formula, symmetry, case, theory, isotropic ¹⁴N hyperfine coupling a [MHz], axial ¹⁴N hyperfine coupling b (A∥ = a + 2b) [MHz], quadrupole coupling eQVzz/h of ¹⁴N [MHz], net spin on the atom (in its Voronoi cell) [electrons]
wurtzite AlN, P63mc, "Y_Al–Ti_Al complex, charge 0, spin 1/2, about Cs symmetry, nucleus: N with 2 Al at 1.84 Å, 1 Ti at 2.01 Å and 1 Y at 2.16 Å, 2.01 Å from the atom with the most spin", PBEsol on HSE06 geometries, -3.18, 1.89, -1.25, 0.050